Computed values

## Al-terminated Ni₂Al₃(101̄1) slab with adsorbed cyclo[CH(CH₂CH₃)CH₂CH₂CH₂CH₂]
r2SCAN+rVV10//rev-vdW-DF2 results
remark: the same calculation in rev-vdW-DF2 missed its lab check on binding energies
free energy of adsorption with harmonic vibrational contributions at 200 °C and 10 Pa: 0.65 eV
free energy of adsorption with harmonic vibrational contributions at 300 °C and 10 Pa: 0.90 eV
free energy of adsorption with harmonic vibrational contributions at 400 °C and 10 Pa: 1.14 eV

## HfF4 adsorbed on Si-terminated HfSi(210) (axes b < c < a)
RPBE//rev-vdW-DF2 results
remark: the same calculation in rev-vdW-DF2 missed its lab check on binding energies
free energy of adsorption with harmonic vibrational contributions at 200 °C and 10 Pa: 0.29 eV
free energy of adsorption with harmonic vibrational contributions at 300 °C and 10 Pa: 0.56 eV
free energy of adsorption with harmonic vibrational contributions at 400 °C and 10 Pa: 0.83 eV

## adsorbed Al(CH₃)₃ on Rh(100)
RPBE//rev-vdW-DF2 results
remark: the same calculation in rev-vdW-DF2 missed its lab check on binding energies
free energy of adsorption with harmonic vibrational contributions at 200 °C and 10 Pa: 0.71 eV
free energy of adsorption with harmonic vibrational contributions at 300 °C and 10 Pa: 1.01 eV
free energy of adsorption with harmonic vibrational contributions at 400 °C and 10 Pa: 1.31 eV

## CH₃F adsorbed on Al/Cu-terminated η2-CuAl (001) (b < c < a axis convention)
optB88-vdW//rev-vdW-DF2 results
remark: the same calculation in rev-vdW-DF2 missed its lab check on binding energies
free energy of adsorption with harmonic vibrational contributions at 200 °C and 10 Pa: 0.64 eV
free energy of adsorption with harmonic vibrational contributions at 300 °C and 10 Pa: 0.85 eV
free energy of adsorption with harmonic vibrational contributions at 400 °C and 10 Pa: 1.06 eV

## adsorbed SiH₂I₂ on Si-terminated Mo₅Si₃(110)
RPBE//rev-vdW-DF2 results
remark: the same calculation in rev-vdW-DF2 missed its lab check on binding energies; some starts fell apart, so it may be short-lived
free energy of adsorption with harmonic vibrational contributions at 200 °C and 10 Pa: 0.84 eV
free energy of adsorption with harmonic vibrational contributions at 300 °C and 10 Pa: 1.11 eV
free energy of adsorption with harmonic vibrational contributions at 400 °C and 10 Pa: 1.38 eV

## CH3F adsorbed on Al/Cu-terminated θ-CuAl2(101)
rev-vdW-DF2 results
remark: this method missed its lab check on binding energies
free energy of adsorption with harmonic vibrational contributions at 200 °C and 10 Pa: 0.76 eV
free energy of adsorption with harmonic vibrational contributions at 300 °C and 10 Pa: 0.94 eV
free energy of adsorption with harmonic vibrational contributions at 400 °C and 10 Pa: 1.13 eV